Crystal & Symmetry & Case & Method & Remark & Result \\
\hline
Cs$_2$SnTe$_4$Zn & I$\bar{4}$2m & - & HSE06 & - & calculated least direct gap 2.11 eV; calculated band gap with spin-orbit coupling 1.34 eV \\
AlGe & P$\bar{1}$ & - & revTPSS & - & volume 21 Å³ per atom \\
Li2BaSe2 & P-3m1 & interstitial H & the study of a defect (r2SCAN, against HSE06's band edges) & - & defect's formation energy in mid-gap, under the growth that favours it 1.82 eV \\
perovskite zinc metagermanate & Pnma & (120) surface plane & r²SCAN & - & surface energy 1.1 J/m² \\
orthorhombic zinc silicon nitride & - & - & DD-r2SCANH with spin-orbit coupling & - & excess of the least direct gap over the band gap by DD-r2SCANH 0.31 eV \\
O$_5$PVZn & C2/c & - & r2SCAN+U & - & density 4.11 g/cm³; energy above competing phases 24 meV/atom \\
Co$_4$Ir$_5$ & Immm & (011) surface plane & r²SCAN & - & adsorption energy of H by r2SCAN -0.607 eV \\
HoMgNi & P$\bar{6}$2m & - & r²SCAN & - & shear modulus 18 GPa; Young's modulus 51 GPa \\
Mo$_3$Si$_3$W$_2$ & Ibam & - & r²SCAN & - & volume 14 Å³ per atom \\
Ca$_2$HfO$_4$ & Pbam & - & r²SCAN & - & density 5.85 g/cm³; energy above competing phases 3 meV/atom; cohesive energy 6.67 eV/atom \\
Tc4Fe3Ga2 & P-1 & - & r²SCAN & - & largest atomic moment 2.75 μB; magnetisation 0.00 T; size of the spin polarisation at Fermi level 0.00 %; lead of parallel spins over the best other order -4 meV per magnetic atom \\
Hf3InC & Pm-3m & no spin & r²SCAN & - & bulk modulus 152 GPa \\
CaAg2Al3 & P6/mmm & (20-21) surface & r²SCAN & - & surface energy 1.1 J/m² \\
Ti$_2$TcIr & Fm$\bar{3}$m, cubic & (311) slab & r2SCAN+rVV10 & - & surface energy 3.6 J/m² \\
BiSc$_2$Te & P6$_3$/mmc & - & r²SCAN & - & formation energy -1.1 eV per atom \\
BCa$_3$N$_3$ & P4/mmm & - & r²SCAN & - & binding energy of a hydrogen-like donor 28.7 meV; orbital radius of a hydrogen-like donor 15.8 Å; static permittivity that screens a point charge 15.7 \\
lithium metaborate (LiBO$_2$) & I$\bar{4}$2d & (110) surface plane & HSE06, as a correction to r2SCAN & - & electron affinity by HSE06 -0.99 eV; ionisation energy by HSE06 at the most stable face 8.21 eV \\
Co$_{13}$Fe$_2$ & C2/m & (11$\bar{3}$) surface plane & r²SCAN & - & work function 5.1 eV \\
C$_3$NTi$_4$ & Pm$\bar{3}$m & (100) surface plane & r²SCAN & - & adsorption energy of whole H2O in r2SCAN -0.58 eV \\
palladium monogermanide (PdGe) & P4/nmm & - & r²SCAN & - & magnetic moment 0.0 μB per atom \\
AlF$_6$LiNa$_2$ & P2$_1$/c & - & HSE06 & - & calculated band gap 10.1 eV \\
Zn2Ga2S5 & R3m & - & r2SCAN+rVV10 & - & volume 20 Å³ per atom \\
Dy2Zr2O7 & Fd-3m & - & HSE06 & 4f levels left out & calculated least direct gap 4.35 eV; calculated band gap with spin-orbit coupling 4.30 eV \\
sulvanite-type copper niobium sulfide & - & neutral sulfur-site vacancy & B3LYP & - & change of the net moment by a vacancy 0.00 μB \\